Calculated properties

When Sc2AlMoO6 [R3] is calculated with r2SCAN+U, the n-type DOS effective mass is 6.0 mₑ, the conduction band effective density of states N_c at room temperature is 3.7e+20 per cm³, the energy distance to the next-lowest conduction band with the same spin orientation is 0.16 eV, the effective mass of a hole (m*_h) is 6.5 mₑ, the DOS effective mass m*_DOS (holes) is 7.8 mₑ and the effective density of states at the valence band edge at room temperature is 5.4e+20 per cm³. We ran r2SCAN+SOC on Ba2CdSe3 [Pnma] and found that its VB spin splitting is 0.00 meV, its k-linear spin-splitting coefficient of the valence band is 0.00 eV Å, its spin-splitting energy ΔE (CB) is 0.00 meV and its SOC-induced spin-splitting parameter α (conduction band) is 0.00 eV Å. We ran r²SCAN on NiPd6Ga2 [Fmmm] and found that its plasma energy is 4.07 eV, its root-mean-square Fermi velocity is 4.90 ×10⁵ m/s, its resistivity–mean free path product (ρλ) is 15.8 ×10⁻¹⁶ Ω m², its minimum plasma frequency is 3.78 eV, its maximum plasma frequency is 4.56 eV and its ρλ along the most favorable axis is 12.8 ×10⁻¹⁶ Ω m². We ran r²SCAN on Hf3NiAl3Si2 [P-62m] and found that its principal EFG component V_zz at the Si site is -1.88 ×10²¹ V/m² and its quadrupole asymmetry parameter for silicon is 0.00.